DFT results

* MoZr2N (Immm): DFT-PBEsol lowest optical phonon at the zone centre (negative if imaginary) 152.4 cm⁻¹
* CsRbCd2As2 (P-3m1): PET-OMat-S+D3(BJ) (machine-learned potential) lowest optical phonon at the zone centre (negative if imaginary) 38.54 cm⁻¹
* Ge7Si (Cm): DFT-PBEsol lowest optical phonon at the zone centre (negative if imaginary) 58.45 cm⁻¹
* Y2N (R-3m), lattice fixed to that of In2N: DFT-PBEsol lowest optical phonon at the zone centre (negative if imaginary) 42.90 cm⁻¹
* Mg2Cd5S7 (R3m): DFT-r2SCAN lowest optical phonon at the zone centre (negative if imaginary) 23.88 cm⁻¹
* Cd3PClI2 (Pm): DFT-HSE06 lowest optical phonon at the zone centre (negative if imaginary) 25.16 cm⁻¹
* Sc2RuPt (P4/mmm), under biaxial strain of +3% in the (100) plane: SOGGA lowest optical phonon at the zone centre (negative if imaginary) 119.0 cm⁻¹
* Sc2Se (P4/nmm), on the lattice of Sc2S: MACE-MPA-0 (machine-learned potential) lowest optical phonon at the zone centre (negative if imaginary) 75.24 cm⁻¹
* MgLaNi2Sb2 (P-3m1), on the lattice of MgLaNi2As2: DFT-HSE06 lowest optical phonon at the zone centre (negative if imaginary) 104.8 cm⁻¹
* TlCdFI2 (P21/m), lattice fixed to that of TlCdFBr2: rVV10 lowest optical phonon at the zone centre (negative if imaginary) 34.72 cm⁻¹
* PbS2 (I4/mcm): DFT-PBEsol lowest optical phonon at the zone centre (negative if imaginary) -41.20 cm⁻¹
* SrRh2As2 (P3221), on the lattice of SrRh2P2: DFT-PBEsol lowest optical phonon at the zone centre (negative if imaginary) 82.64 cm⁻¹